Simulation summary

## IrNi₂Cu₂Al₅ [#8]
DFT (PBEsol) results
formation energy: -0.5 eV/atom

## HfZrCN [R3m]
rev-vdW-DF2 results
remark: doubtful: it includes the strain energy of another functional's geometry
formation energy: -1.6 eV/atom